Simulation summary

r²SCAN+rVV10 gives MoCl5 adsorbed on W(110) with a (2×1) array of threefold-coordinated O adatoms at a coverage of 0.5 ML (simulation cell cross-section 1.13 nm²) (remark: not checked against measurements) an E_ads of the molecule (negative = bound) of -2.44 eV. transition-state theory on optB88-vdW//r²SCAN+rVV10 gives tricarbonyl(trimethylenemethane)ruthenium adsorbed on (001)-oriented monoclinic HfO2 with an aminated surface of 3.8 NH2 bridges and 3.8 OH bridges per nm² (lateral cell area 1.06 nm², under 10 Pa of gas) (remark: not checked against measurements; a lower, reacted state exists; the slab has a lower form) a log₁₀ of the equilibrium fractional surface coverage of the undissociated molecule at 250 °C, reactions excluded of -7.5.